tetragonal Ru2Al3 (I4/mmm), F_i migration, along the fastest diffusion direction, in the (001) plane by r²SCAN + harmonic transition-state theory (remark: not checked against measurements; the barrier differs much at the rougher settings that chose the path; most of the impurity would be trapped at vacancies, so a measured diffusivity would be lower) => log₁₀[D(100 °C)/(m² s⁻¹)] -15.4, log₁₀[D(400 °C)/(m² s⁻¹)] -11.8, log₁₀[D(800 °C)/(m² s⁻¹)] -10.2, activation energy for diffusion from the Arrhenius slope at 400 °C 0.59 eV, log₁₀[D₀/(m² s⁻¹)] at 400 °C -7.4
reaction of SiH2I2 with SiH4 to form SiH3SiH2I and HI in the gas phase by r²SCAN-D4//ωB97X-D3(BJ) (remark: not checked against measurements) => ΔH‡(298 K) relative to separated reactants on the singlet surface 176.0 kJ mol⁻¹
AlN(0001), with NH2 on three in four of the top Al atoms and NH3 on the rest, reaction N-H* + Mo(MeCp)(CO)2(NO) → N-Mo(CO)2(NO)* + MeCpH (Mo(MeCp)(CO)2(NO) = dicarbonyl(methylcyclopentadienyl)(nitrosyl)molybdenum), 1.00 nm² cell by ωB97M-V//r²SCAN+rVV10 (remark: r2SCAN+rVV10 missed its lab check on barriers; a higher saddle may lie on the way; the polar slab has an unscreened field) => activation barrier from the adsorbed state 3.33 eV, ETS relative to the separated reactants 2.57 eV
adsorbed Mo monomer on compressively strained Cu(110) (3%, biaxial) by PBEsol (remark: the same calculation in r2SCAN+rVV10 missed its lab check on metal adatoms; the adatom is metastable, as it's lower once it enters or rearranges the surface; the adatom is partly embedded, or the surface buckles under it) => adsorption energy referenced to the isolated gas-phase atom (negative if bound) -3.872 eV